Computed values

| Compound | System | Method | Remark | Result |
|---|---|---|---|---|
| clean TiN(100) surface | ordered monolayer of the phosphonic acid C11H25O4P (R-PO(OH)2 → RPO3H* + ½ H2, R = 11-hydroxyundecyl), 1-molecule cell, 3.74 molecules/nm² | r²SCAN+rVV10 on rev-vdW-DF2 geometries | this kind of calculation missed its lab check; such changes were mostly too negative | change in work function on coating 1.18 eV |
| bare Ag(111) | ordered monolayer of the alcohol C10H5F17O (R-OH → RO* + ½ H2, R = 1H,1H,2H,2H-perfluorodecyl), 2.78 molecules per nm², 1 per cell | BEEF-vdW on rev-vdW-DF2 geometries | this kind of calculation missed its lab check; such changes were mostly too negative | change in work function on coating 0.05 eV |
| hydroxylated wurtzite ZnO(0001), with 5.6 bridging OH per nm² | ordered monolayer of the silanetriol C8H20O3Si (O-H* + R-Si(OH)3 → O-Si(OH)2R* + H2O, R = octyl), 2-molecule cell, 3.7 molecules/nm² | r²SCAN+rVV10 on rev-vdW-DF2 geometries | this kind of calculation missed its lab check; the polar slab has an unscreened field; such changes were mostly too negative; the silanes aren't cross-linked; protons moved, so the layer isn't quite the equation's product; includes a rearrangement of the surface | change in work function on coating (the step in the vacuum level, with no band bending) 2.33 eV |
| bare θ-TaN(0001), ending in Ta | ordered monolayer of the phosphonic acid C12H27O3P (R-PO(OH)2 → RPO3H* + ½ H2, R = dodecyl), 4.48 molecules per nm², 1 per cell | BEEF-vdW on rev-vdW-DF2 geometries | this kind of calculation missed its lab check; such changes were mostly too negative | change in work function on coating -3.14 eV |
| adsorbate-free Co(0001) surface | ordered monolayer of the thiol C18H38S (R-SH → RS* + ½ H2, R = octadecyl), 1-molecule cell, 3.81 molecules/nm² | optB88-vdW on rev-vdW-DF2 geometries | this kind of calculation missed its lab check; such changes were mostly too negative; noisy by about 0.05 eV | change in work function on coating -1.75 eV |
| bare α-Al2O3(1-102) | ordered monolayer of the phosphonic acid C4H11O3P (R-PO(OH)2 → RPO3H* + H*, R = butyl, H* on a surface anion), 4.11 molecules per nm², 1 per cell | rev-vdW-DF2 | this kind of calculation missed its lab check; such changes were mostly too negative | change in work function on coating (the step in the vacuum level, with no band bending) -1.19 eV |
| bare GaN(10-10) | ordered monolayer of the phosphonic acid C10H6F17O3P (R-PO(OH)2 → RPO3H* + H*, R = 1H,1H,2H,2H-perfluorodecyl, H* on a surface anion), 2.03 molecules per nm², 1 per cell | BEEF-vdW on rev-vdW-DF2 geometries | this kind of calculation missed its lab check; such changes were mostly too negative; protons moved, so the layer isn't quite the equation's product | change in work function on coating (the step in the vacuum level, with no band bending) 0.73 eV |
| bare Mo(110) | ordered monolayer of the carboxylic acid C7H5F9O2 (R-COOH → RCOO* + ½ H2, R = 1H,1H,2H,2H-perfluorohexyl), 2.38 molecules per nm², 1 per cell | BEEF-vdW on rev-vdW-DF2 geometries | this kind of calculation missed its lab check; such changes were mostly too negative; a carboxylate has bent over, and binds through its carbon too | change in work function on coating 0.56 eV |
| adsorbate-free Cu(110) surface | ordered monolayer of the phosphonic acid C12H27O3P (R-PO(OH)2 → RPO3H* + ½ H2, R = dodecyl), 1-molecule cell, 3.72 molecules/nm² | rev-vdW-DF2 | this kind of calculation missed its lab check; such changes were mostly too negative; a thicker slab binds a little more weakly | change in work function on coating -0.69 eV |
| bare tetragonal SrTiO3(001), TiO2-ended | ordered monolayer of the thiol C10H5F17S (R-SH → RS* + H*, R = 1H,1H,2H,2H-perfluorodecyl, H* on a surface anion), 2-molecule cell, 2.2 molecules/nm² | rev-vdW-DF2 | this kind of calculation missed its lab check; such changes were mostly too negative | change in work function on coating (the step in the vacuum level, with no band bending) 0.61 eV |
| bare rutile TiO2(110) | ordered monolayer of the alcohol C12H26O (R-OH → RO* + H*, R = dodecyl, H* on a surface anion), 3.49 molecules per nm², 2 per cell | r²SCAN+rVV10 on rev-vdW-DF2 geometries | this kind of calculation missed its lab check; sensitive to the slab's thickness; such changes were mostly too negative; protons moved, so the layer isn't quite the equation's product | change in work function on coating (the step in the vacuum level, with no band bending) -1.68 eV |
| bare monoclinic HfO2(001) | ordered monolayer of the carboxylic acid C7H5F9O2 (R-COOH → RCOO* + H*, R = 1H,1H,2H,2H-perfluorohexyl, H* on a surface anion), 3.79 molecules per nm², 1 per cell | r²SCAN+rVV10 on rev-vdW-DF2 geometries | this kind of calculation missed its lab check; such changes were mostly too negative; the surface may rebuild to a lower form; includes a rearrangement of the surface | change in work function on coating (the step in the vacuum level, with no band bending) -0.05 eV |
| bare Ta(110) | ordered monolayer of the sulfonic acid C10H5F17O3S (R-SO3H → RSO3* + ½ H2, R = 1H,1H,2H,2H-perfluorodecyl), 3.26 molecules per nm², 1 per cell | optB88-vdW on rev-vdW-DF2 geometries | this kind of calculation missed its lab check; such changes were mostly too negative; noisy by about 0.05 eV | change in work function on coating -1.32 eV |
| bare Al(111) | ordered monolayer of the sulfonic acid C8H18O3S (R-SO3H → RSO3* + ½ H2, R = octyl), 3.63 molecules per nm², 1 per cell | BEEF-vdW on rev-vdW-DF2 geometries | this kind of calculation missed its lab check; such changes were mostly too negative; a thicker slab binds a little more weakly | change in work function on coating -0.75 eV |
| bare MgO(100) | ordered monolayer of the phosphonic acid C12H27O3P (R-PO(OH)2 → RPO3H* + H*, R = dodecyl, H* on a surface anion), 3.79 molecules per nm², 1 per cell | rev-vdW-DF2 | this kind of calculation missed its lab check; such changes were mostly too negative | change in work function on coating (the step in the vacuum level, with no band bending) 0.97 eV |
| bare Ir(111) | ordered monolayer of the carboxylic acid C7H6O2 (R-COOH → RCOO* + ½ H2, R = phenyl), 3.93 molecules per nm², 2 per cell | BEEF-vdW on rev-vdW-DF2 geometries | this kind of calculation missed its lab check; such changes were mostly too negative | change in work function on coating -1.97 eV |